Computed values

Lu3NiRhIn4 [P-6]; Meep, on r2SCAN+rVV10; extinction ratio of the wire-grid polarizer at 193 nm: 14.5 dB; TM transmittance of the wire grid at 193 nm: 28 %